Simulation summary

We ran PBEsol on the band of the umbrella of CH3 bonded to Si (one mode per cell) at the reacting site after the step SiH3CH3(g) → SiH2CH3* + H* (at the two atoms of one dimer (bare Si and bare Si)) on clean Si(001)-(2×1) surface (A_cell = 2.4 nm²) (remark: not checked against measurements; the product may have lower forms; rough, from few k-points) and found that its in-plane IR intensity per cell (x + y) is 3.0 km/mol.